Computed values

Formula & Symmetry & System & Functional & Remark & Result \\
\hline
Ge(111) with a single hydrogen atom chemisorbed on each first-layer germanium atom & - & etch step (*Ge)Ge(OH)3 + HF(g) → *GeH + GeF(OH)3(g) (HF breaking the last Ge-Ge back bond), in-plane cell area of 1.25 nm² & HSE06-D3(BJ)//r2SCAN+rVV10 & its k-points omit Γ, so the gap may be too wide & lowest unoccupied level of the slab (after the step, with any gaseous product gone, relative to vacuum) -3.05 eV \\
a-Ga-Zn-O (cation ratio Ga:Zn = 5:1) & - & O atom (neighbours Ga at 1.93 Å (which has 4 O), Ga at 1.95 Å (5 O), Ga at 1.95 Å (3 O), Zn at 2.37 Å (6 O); 2.67 Å from the defect) at an O vacancy (charge 0; the missing O was bonded to 3 Ga; nearest metals Ga at 1.5 Å, Ga at 1.6 Å, Ga at 2.8 Å, Ga at 3.1 Å and Ga at 3.7 Å), 1 eV broadening applied, energy calibrant: measured ZnO peak & r2SCAN with a full core hole & not checked against measurements; a learned potential made the glass & peak cross-section of the O K-edge absorption (1st of 3 peaks) 1.32 Mb; peak cross-section of the O K-edge absorption (2nd of 3 peaks) 0.89 Mb; peak cross-section of the O K-edge absorption (3rd of 3 peaks) 0.87 Mb \\
gas-phase dissociative electron attachment e⁻ + Y(NH2)(NEtMe)2 → Y(NH2)(NEtMe) + NEtMe⁻ & - & - & ωB97M-V//ωB97X-D3(BJ) & not checked against measurements & thermochemical threshold energy at 0 K 3.03 eV \\
complexation of aqueous [CrO2(OH)2] by C3H4O4 to form [CrO2(C3H3O4)(OH)] with loss of H2O & - & ligand, in any protonation state: malonate & PBE0-D3(BJ)/SMD//B3LYP-D4 with no outer waters & not checked against measurements, and ωB97M-V/SMD's mean absolute error on binding constants is 9.3 log units & log10 of the equilibrium constant at 25 °C -4.8 \\
clean Cu(111) surface & - & one impact of a neutral 5 eV F atom, projectile launched perpendicular to the surface, aimed to miss one top-layer copper atom by 0.71 Å and another by 1.90 Å, 0 K target, depths taken from the highest host atom, negative above it & r2SCAN molecular dynamics & one trajectory, not a mean & distance from the projectile to its nearest atom (at 44.3 fs) 1.92 Å; distance from the projectile to its nearest atom (at 53.5 fs) 2.26 Å; distance from the projectile to its nearest atom (at 159.4 fs) 2.31 Å; distance from the projectile to its nearest atom (at 336.9 fs) 1.82 Å; distance from the projectile to its nearest atom (at 482.2 fs) 2.08 Å; distance from the projectile to its nearest atom (at 686.2 fs) 2.06 Å \\
SiH2Cl2* → SiH2Cl* + Cl* on a NiSi(111) slab (Ni/Si-terminated) with a preadsorbed EtCp coverage of 1.9 nm⁻² & - & A = 1.54 nm² & harmonic transition-state theory on r2SCAN+rVV10//rev-vdW-DF2 & the same calculation in rev-vdW-DF2 missed its lab check on clean surfaces' barriers; an adsorbed state may be short-lived; only an estimate, as no saddle converged & log10 of the forward rate constant in s⁻¹ (200 °C) 12.4; log10 of the forward rate constant in s⁻¹ (300 °C) 12.2; log10 of the forward rate constant in s⁻¹ (400 °C) 12.0 \\
the aqueous equilibrium [Nb(SO4)(OH)3(H2O)2] + HSO4⁻ + H⁺ ⇌ [NbO(HSO4)(SO4)(H2O)3] + H2O & - & ligand, in any protonation state: sulfate & ωB97M-V/SMD//B3LYP-D4 with 12 explicit outer waters plus a DLPNO-CCSD(T) correction found without them & not checked against measurements, and ωB97M-V/SMD's mean absolute error on binding constants is 2.5 log units & log10 of the equilibrium constant at 25 °C 1.9 \\
sulfur solute at the Σ11[1-10](113) symmetrical tilt grain boundary in face-centered cubic gold & - & 1 solute atom per 0.71 nm² & r2SCAN & this method missed its lab check & segregation energy from a substitutional site in bulk Au (negative if bound) (most stable site) -0.30 eV \\
wurtzite ZnO & P63mc & N on O's site next to interstitial Li, charge +1, spin 1/2, about Cs symmetry, nucleus: Zn with 3 O at 1.91 to 2.08 Å, 1 N at 1.96 Å and 1 Li at 2.38 Å, 1.96 Å from the atom with the most spin, mean of 2 alike & r2SCAN on HSE06 geometries & - & quadrupole coupling eQVzz/h of ⁶⁷Zn 25.9 MHz; net spin on the atom (in its Voronoi cell) 0.009 electrons \\
monoclinic hafnium dioxide & - & interstitial Fe atom, most stable geometry for each charge state & r2SCAN & the supercell may bias an open shell's anisotropy; not checked against measurements & lowest principal value of the elastic dipole (positive if it expands the crystal) (charge +2, Fermi level at the valence band top) 0.8 eV; middle principal value of the elastic dipole (positive if it expands the crystal) (charge +2, Fermi level at the valence band top) 9.5 eV; highest principal value of the elastic dipole (positive if it expands the crystal) (charge +2, Fermi level at the valence band top) 17.1 eV \\
corundum (aluminium oxide) & - & complex formed by a Ge-for-Al substitution and a La-for-Al substitution, charge 0, spin 1/2, about C1 symmetry, nucleus: O with 3 Al at 1.84 to 1.96 Å and 1 Ge at 1.94 Å, 1.94 Å from the atom with the most spin & HSE06 & this charge is never the stable one & net p spin on the atom (in its PAW sphere) 0.109 electrons \\
bare Pd(111) surface & - & ordered monolayer of the phosphonic acid C18H39O3P (R-PO(OH)2 → RPO3H* + ½ H2, R = octadecyl), coverage 5.09 molecules nm⁻², 1 per surface cell & r2SCAN+rVV10 on rev-vdW-DF2 geometries & this kind of calculation missed its lab check; r2SCAN+rVV10's magnetism here may be an artefact; such changes were mostly too negative & change in work function on coating -1.53 eV \\